First-principles data

When Ba3CaMn4O12 (R32, No. 155) is calculated with PBE+U, the a-axis lattice constant is 5.598 Å and the unit cell dimension c is 27.28 Å. We ran PBE on HfZrMo4N6 (R3, No. 146) and found that its a-axis lattice constant is 5.076 Å, its unit cell dimension c is 17.34 Å, its crystallographic density D_x is 9.498 g cm⁻³, its average nearest-neighbour interatomic distance is 2.207 Å, its shortest bond length from Mo to its first coordination sphere is 2.193 Å and its longest Mo bond length in the first coordination shell is 2.244 Å. When ordered In0.25Al0.75As (Amm2, No. 38) is calculated with PBE, the a-axis lattice constant is 4.132 Å, the unit-cell edge length b is 8.264 Å, the unit cell dimension c is 11.68 Å, the crystallographic density D_x is 4.126 g cm⁻³ and the average nearest-neighbour interatomic distance is 2.501 Å. We ran r2SCAN on BaPbSn2O6 (P4/mmm, No. 123) (uniaxially strained by +1% along [001]) and found that its a-axis lattice constant is 4.100 Å, its unit cell dimension c is 8.293 Å, its crystallographic density D_x is 8.077 g cm⁻³, its average nearest-neighbour interatomic distance is 2.224 Å, its shortest bond length from O to its first coordination sphere is 2.050 Å and its longest O bond length in the first coordination shell is 2.094 Å. We ran rVV10 on Co2Au3In3 (P3m1, No. 156) (uniaxially strained by -3% along [0001]) and found that its a-axis lattice constant is 3.983 Å, its unit cell dimension c is 12.56 Å, its crystallographic density D_x is 10.14 g cm⁻³, its average nearest-neighbour interatomic distance is 2.652 Å, its shortest bond length from Au to its first coordination sphere is 2.454 Å and its longest Au bond length in the first coordination shell is 2.887 Å. We ran PBE on W2TiRuO8 (P2/m, No. 10) (biaxially strained by +2% in the (001) plane) and found that its a-axis lattice constant is 4.925 Å, its unit-cell edge length b is 2.923 Å, its unit cell dimension c is 9.391 Å, its crystallographic density D_x is 7.921 g cm⁻³, its average nearest-neighbour interatomic distance is 1.963 Å and its shortest bond length from Ru to its first coordination sphere is 2.040 Å. When GaSbTe3 (Immm, No. 71) (at a pressure of 4 GPa) is calculated with PBE, the a-axis lattice constant is 4.207 Å, the unit-cell edge length b is 6.020 Å, the unit cell dimension c is 22.04 Å, the crystallographic density D_x is 6.834 g cm⁻³, the average nearest-neighbour interatomic distance is 2.956 Å and the mean Ga-site bond distance (CN = 6) is 2.975 Å. We ran PBE on W2AuAl5 (P4/mmm, No. 123) (biaxially strained by +0.5% in the (001) plane) and found that its a-axis lattice constant is 3.914 Å, its unit cell dimension c is 8.268 Å, its crystallographic density D_x is 9.170 g cm⁻³, its average nearest-neighbour interatomic distance is 2.768 Å, its shortest bond length from Au to its first coordination sphere is 2.768 Å and its longest Au bond length in the first coordination shell is 2.818 Å. Experimentally, BaFe2As2 (I4/mmm) has a = 3.96, c = 12.99 Å (tetragonal, 298 K). We ran PBE on ThCr2Si2-type BaFe2As2 (remark: doubtful) and found that its a-axis lattice constant is 3.964 Å, its unit cell dimension c is 12.58 Å, its crystallographic density D_x is 6.701 g cm⁻³ and its average nearest-neighbour interatomic distance is 2.538 Å. When Ga2Al3BN6 (Cm, No. 8) is calculated with PBE, the a-axis lattice constant is 11.24 Å, the unit-cell edge length b is 3.070 Å, the unit cell dimension c is 7.346 Å, the crystallographic density D_x is 4.279 g cm⁻³, the average nearest-neighbour interatomic distance is 1.805 Å and the lattice parameter β (conventional cell) is 105.2 degrees. When CuPt-ordered InP0.5As0.5 (R3m, No. 160) (biaxially strained by -1% in the (0001) plane) is calculated with PBEsol, the a-axis lattice constant is 4.180 Å, the unit cell dimension c is 20.83 Å, the crystallographic density D_x is 5.304 g cm⁻³, the average nearest-neighbour interatomic distance is 2.557 Å, the shortest bond length from In to its first coordination sphere is 2.541 Å and the longest In bond length in the first coordination shell is 2.624 Å. When Ga2SiO5 (Pnnm, No. 58) (biaxially strained by +0.5% in the (010) plane) is calculated with PBE, the a-axis lattice constant is 8.144 Å, the unit-cell edge length b is 8.203 Å, the unit cell dimension c is 5.851 Å, the crystallographic density D_x is 4.206 g cm⁻³, the average nearest-neighbour interatomic distance is 1.748 Å and the shortest bond length from O to its first coordination sphere is 1.648 Å.